Calculated properties

a-InGaZnO4 (cooling rate 3 K/ps), metal atom (of those within 4 Å) whose 1s level changes most at an O vacancy (charge +2)
functional: LAK on r2SCAN geometries
remark: such values missed their lab check; a learned potential made the glass; some sites include a lasting rearrangement of the glass
⁶⁷Zn QCC magnitude (C_Q), avg. of 11 sites where the metal is Zn: 38.6 MHz
lowest absolute value of C_Q(⁶⁷Zn) across 11 Zn-occupied sites: 20.0 MHz
greatest magnitude of C_Q = e²qQ/h for ⁶⁷Zn among 11 sites where the species is Zn: 55.7 MHz
1σ dispersion in the magnitude of C_Q (e²qQ/h) for ⁶⁷Zn over 11 zinc sites: 12.7 MHz
size of the quadrupole coupling C_Q of ⁶⁷Zn (mean over the 4 sites where it's bonded to 3 O): 52.7 MHz
size of the quadrupole coupling C_Q of ⁶⁷Zn (mean over the 7 sites where it's bonded to 4 O): 30.6 MHz